First-principles data

compound, symmetry, theory, D_calc [g/cc], average nearest-neighbour interatomic distance [angstrom], cell length a [angstrom], cell length c [angstrom], average In-site bond length (12 nearest neighbors) [angstrom]
intermetallic InSc2Ni, P4/mmm, r²SCAN, 5.744, 2.837, 3.242, 7.246, 3.160